{"compound": "4H-SiC:Tl (P63mc, [Tl] = 1.3×10²¹ cm⁻³, 2.78% of C sites)", "system": "neutral dopant in a periodic supercell, hexagonal site with 4 Si neighbors, undoped r2SCAN lattice parameters, 3m site symmetry, without SOC", "method": "DFT (r2SCAN)", "remark": "not checked against measurements; another form is close in energy, and other methods may prefer it", "ΔEV on doping (host-core aligned) [eV]": -0.180, "retained spectral weight at the valence band maximum (VBM) [%]": 81, "Tl character at the top of the valence band [%]": 0.7, "valence band edge spin splitting (minority minus majority) [eV]": 0.006, "CBM energy of the doped crystal relative to the pristine CBM, after alignment at the host cores [eV]": 0.019, "conduction-band-edge spectral weight after doping [%]": 85}
{"compound": "R3m-phase InGaZnO4 doped on the In site at La/(La + In) = 11.1 at.% (1.4×10²¹ La atoms/cm³)", "system": "Ga/Zn layer-ordered crystal, periodic neutral dopants, pristine r2SCAN cell, no SOC", "method": "HSE06 on r²SCAN geometries", "remark": "not checked against measurements", "ΔEV on doping (host-core aligned) [eV]": 0.005, "retained spectral weight at the valence band maximum (VBM) [%]": 97, "La character at the top of the valence band [%]": 0.2, "CBM energy of the doped crystal relative to the pristine CBM, after alignment at the host cores [eV]": 0.164, "conduction-band-edge spectral weight after doping [%]": 94, "lanthanum character of the conduction band edge [%]": 0.4}
{"compound": "AlAs (F-43m) with O on 3.12% of the As sites (6.8×10²⁰ cm⁻³)", "system": "periodic array of neutral dopants, at the undoped r2SCAN lattice, site symmetry 3m, no spin-orbit coupling", "method": "DFT (r2SCAN)", "remark": "not checked against measurements", "ΔEV on doping (host-core aligned) [eV]": -0.029, "retained spectral weight at the valence band maximum (VBM) [%]": 89, "O character at the top of the valence band [%]": 0.6, "valence band edge spin splitting (minority minus majority) [eV]": 0.012, "CBM energy of the doped crystal relative to the pristine CBM, after alignment at the host cores [eV]": 0.057, "conduction-band-edge spectral weight after doping [%]": 89}
{"compound": "cubic SrTiO3 (Pm-3m) with Hf on 12.5% of the Ti sites (2.1×10²¹ cm⁻³)", "system": "periodic array of neutral dopants, at the undoped r2SCAN lattice, no spin-orbit coupling", "method": "HSE06 on r²SCAN geometries", "remark": "not checked against measurements; forms that distort the whole host were lower", "ΔEV on doping (host-core aligned) [eV]": -0.052, "retained spectral weight at the valence band maximum (VBM) [%]": 100, "Hf character at the top of the valence band [%]": 0.0, "CBM energy of the doped crystal relative to the pristine CBM, after alignment at the host cores [eV]": 0.065, "conduction-band-edge spectral weight after doping [%]": 74, "hafnium character of the conduction band edge [%]": 0.7}